Calculated properties

DD-PBE0 on HSE06 geometries gives sulfur on the oxygen site in sapphire (aluminium oxide) (charge +1, spin 1/2, about C2 symmetry, nucleus: Al with 6 O at 1.84 to 2.06 Å, 4.74 Å from the atom with the most spin, mean of 2 alike) (remark: this charge is never the stable one) a quadrupole coupling eQVzz/h of ²⁷Al of 3.59 MHz and a net spin on the atom (in its Voronoi cell) of 0.004 electrons.
r²SCAN on HSE06 geometries predicts that germanium on the aluminum site neighboring oxygen on the nitrogen site in wurtzite aluminium nitride (charge -1, spin 1/2, about C1 symmetry, nucleus: Al with 4 N at 1.85 to 1.90 Å, 3.14 Å from the atom with the most spin) (remark: this charge is never the stable one) has a quadrupole coupling eQVzz/h of ²⁷Al of 3.39 MHz and a net spin on the atom (in its Voronoi cell) of 0.004 electrons.